Computed values

Within PBEsol, Al3CuRuCo (space group I4/mmm, tetragonal) (remark: doubtful) is found to have an energy of mixing from Ru2CuAl3 and Co2CuAl3 in the P4/mmm structure of 10.12 meV/atom.